N12 run on Ga2Al3SbP4 (Cm) finished: excess enthalpy over a mechanical mixture of Cm Ga2Al3Sb5 and Cm Ga2Al3P5 = 26.31 meV atom⁻¹
HSE06 run on Ga2Al3Sb4P (Cm) finished: excess enthalpy over a mechanical mixture of Cm Ga2Al3Sb5 and Cm Ga2Al3P5 = 37.63 meV atom⁻¹